Calculated properties

BaMoO3(110)/CuBSe2(101) by r2SCAN+rVV10 => minimum interfacial distance 1.32 Å, dipole potential step across the interface -1.19 eV
Ti(0001)/Mg4Ta2O9(0001) by r2SCAN+rVV10 => minimum interfacial distance 2.03 Å, dipole potential step across the interface 3.75 eV
ZrC(100)/Ba2PbO4(001) by r2SCAN+rVV10 => minimum interfacial distance 1.96 Å, dipole potential step across the interface 1.80 eV
GeSb2Te4(0001)/cubic C(111) by r2SCAN+rVV10 => minimum interfacial distance 2.48 Å
tetragonal GeO2(110)/cubic C(110) by r2SCAN+rVV10 => minimum interfacial distance 1.38 Å
NiB(110)/Y2Ti2O7(110) by r2SCAN+rVV10 => minimum interfacial distance 1.39 Å, dipole potential step across the interface 1.40 eV
P63/mcm Zr5Al3C(10-11) on P3121 Se(10-10) by r2SCAN+rVV10 => minimum interfacial distance 2.08 Å, dipole potential step across the interface -1.22 eV
ScPt3(100)/ZnAs2(100) by r2SCAN+rVV10 => minimum interfacial distance 2.46 Å, dipole potential step across the interface 0.99 eV